As2Ge2Te5 (P-3m1, no. 164), +2.4% (0001) biaxial strain | rVV10 | computed VBM–CBM gap: 0.17 eV
Al8BaSr (Cmmm, no. 65) | DFT-PBEsol (remark: without LO-TO splitting) | highest phonon wavenumber at q = 0 (without LO–TO splitting): 372 cm^-1
Ge3N4 (I-43d) | DFT-r2SCAN (remark: doubtful: it includes the strain energy of another functional's geometry) | E − E(P63/m): 53.45 meV per atom
CoNiPtSi6 (I4mm, no. 107) | DFT-PBE | crystallographic density Dx: 6.314 g/cm³ | ⟨dNN⟩: 2.352 Å | lattice constant a: 3.852 Å | cell parameter along the c axis: 17.06 Å | average distance from the Pt site to its 8 nearest neighbors: 2.500 Å
ThCr2Si2-type As2BaPd2 | DFT-PBE | mean atomic volume: 21.8 Å³/atom
PtRuSr (Imma, no. 74) | rSCAN | density of electronic states g(E) within roughly 0.2 eV on either side of the Fermi level: 0.640 states/eV per atom
I2K4O (I4/mmm, no. 139), -1% (100) biaxial strain | DFT-PBE | cell parameter along the c axis: 17.56 Å | crystallographic density Dx: 2.821 g/cm³ | ⟨dNN⟩: 2.902 Å | shortest I nearest-neighbour distance: 3.605 Å | maximum distance from I to its first-shell neighbors: 3.780 Å | out-of-plane strain ε⊥ for the (100) orientation: 0.491 %
Al4AsP2Sb (Pmm2, no. 25) | SevenNet-0 (machine-learned potential) (remark: without LO-TO splitting) | highest phonon wavenumber at q = 0 (without LO–TO splitting): 383 cm^-1